{"compound": "AgNO3(001) surface", "space_group": "P21212, orthorhombic", "system": "10.2 Å film", "method": "PBEsol", "surface energy [J/m2]": 0.20}